Simulation summary

[HSE06] O on C's site near the interface of SiO2 on the polar faces of 4H-SiC, 6.2 Å into the 4H-SiC from interface 2, the C face, (000-1), of 4H-SiC against SiO2, at a site bonded to 4 Si (remark: one site in one model; this method missed its lab check): Fermi level above the amorphous SiO2 VBM at which charge states +1 and 0 have equal formation energy = 4.83 eV, E_C − E_t (+1/0, a-SiO2) = 2.64 eV
[harmonic transition-state theory on r2SCAN+rVV10//rev-vdW-DF2] reaction MoO2(acac)2* → MoO2(CH3C(O)CC(CH3)O)(acac)* + H* on Mo(110) precovered with 24.0 B per nm², 1.75 nm² cell, acac: acetylacetonate (remark: the same calculation in rev-vdW-DF2 missed its lab check on clean surfaces' barriers; the barrier may be too high, as the path starts above the reactants' lowest state; the search may have missed a lower arrangement of the layer; may be too fast, as any rise to the separated fragments isn't counted): log10 of the reaction probability per gas-surface collision at 300 °C = 0.0
[transition-state theory on r2SCAN+rVV10] amorphous GeS2 network, reaction Ge-S + H2S → Ge-SH + H-S of one molecule with one Ge-S bond, a single typical 2.26 Å bond between the attacked Ge (bound to 4 S) and the leaving S (bound to 2 Ge, bond angle 82°) (remark: not checked against measurements; a learned potential made the glass; may be several orders of magnitude too high; no tunnelling or back reaction): log10(k/s⁻¹) at 25 °C, with the molecule already next to the bond = 5.4, lg r at 25 °C (reaction frequency r per bond in s⁻¹, gas uptake equilibrated at 1 bar) = -16.5
[r2SCAN+rVV10] α-cristobalite SiO2(101) with 4.9 single silanols per nm², band of the bend of OH bonded to Si (the 3rd highest in wavenumber of 6 such; one mode per cell) at the reacting site before the step Si-O-H* + HfCl4 → Si-O-HfCl3* + HCl (earlier: SiCl4 binds at O-H and loses Cl as HCl, then H2O replaces the grafted group's Cl with OH, releasing HCl (three times)), 1.6 nm² cell (remark: not checked against measurements): IR intensity per cell with the field normal to the surface = 17 km/mol
[r2SCAN+rVV10] InMe3 adsorbed on GaN(10-10), with one NH2 on each top Ga and one H on each top N, molecular adsorption, coverage 1.01 nm⁻²: shortest adsorbate–surface In–N distance = 2.35 Å, maximum adsorption-induced In–C bond length change = 0.030 Å
[r2SCAN] non-crystalline Ga-Zn oxide of metal composition Ga:Zn = 1:2, O atom (bonded to 3 Ga and 1 Zn; 3.48 Å from the defect) at interstitial H (charge +1; as a hydroxyl; nearest metals Zn at 2.3 Å, Zn at 2.4 Å, Ga at 2.5 Å, Zn at 2.8 Å and Zn at 3.0 Å) (remark: such values missed their lab check; a learned potential made the glass): electric quadrupole coupling constant C_Q of the O-17 nucleus = 2.40 MHz, quadrupole asymmetry parameter η = 0.12
[harmonic transition-state theory on optB88-vdW//rev-vdW-DF2] the reaction Ru(dmbd)(CO)3* + O* → Ru(CH3C(CH)C(CH2)CH3)(CO)3* + OH* on Ru(10-15), dmbd: 2,3-dimethylbutadiene (remark: the same calculation in rev-vdW-DF2 missed its lab check on barriers; the barrier may be far too high, as the path may not begin at the reactant's lowest pose): base-10 logarithm of the per-site forward rate constant in s⁻¹ at 200 °C and unit coverages = -3.9, base-10 logarithm of the per-site forward rate constant in s⁻¹ at 300 °C and unit coverages = -0.9, base-10 logarithm of the per-site forward rate constant in s⁻¹ at 400 °C and unit coverages = 1.3, 300 °C reverse rate constant per site at unit coverages, log10(k/s⁻¹) = -5.0
[LAK on r2SCAN geometries] non-crystalline In-Zn oxide of metal composition In:Zn = 1:2, O atom (bonded to 1 In and 3 Zn; 3.12 Å from the defect) at an O vacancy (charge +2; the missing O was bonded to 2 In and 2 Zn; nearest metals Zn at 2.2 Å, In at 2.5 Å, In at 2.6 Å, Zn at 2.7 Å and Zn at 3.1 Å) (remark: such values missed their lab check; a learned potential made the glass): electric quadrupole coupling constant C_Q of the O-17 nucleus = 2.05 MHz
[HSE06 ΔSCF on r2SCAN+rVV10 geometries] fluorine-passivated anatase TiO2(101), 5.2 terminal + 5.2 bridging F per nm², Cl atom (bonded to Hf; one of 4 alike) of intact adsorbed HfCl4, coverage = 0.86/nm2 (remark: not checked against measurements): Cl 2p3/2 binding energy minus that of Cl bonded to Hf in gaseous HfCl4 = -1.64 eV
[r2SCAN] Ta2N (P-31m), V_N–C complex, most stable of the inequivalent N sites, C next to 6 Ta, N vacancy formation counted, references diamond and pure N (remark: not checked against measurements): heat of solution without zero-point correction = 0.75 eV
[ωB97X-D3(BJ)] product complex of the gas-phase ligand exchange MoF5 + Al(N(CH3)2)3 → Mo(N(CH3)2)F4 + Al(N(CH3)2)2F, doublet spin state: aluminum–fluorine distance for the bond that the reaction forms = 1.67 Å, aluminum-fluorine bond order from Mayer analysis for the bond that the reaction forms = 1.06
[HSE06 on r2SCAN geometries] amorphous mixed oxide of indium, gallium and zinc in the atomic proportions 1:3:6, O atom (bonded to 1 Ga and 2 Zn; 3.78 Å from the defect) at interstitial H (charge +1; as a hydroxyl; nearest metals Zn at 2.5 Å, Ga at 2.7 Å, In at 2.8 Å, Zn at 3.0 Å and Zn at 3.1 Å) (remark: such values missed their lab check; a learned potential made the glass): electric quadrupole coupling constant C_Q of the O-17 nucleus = 5.17 MHz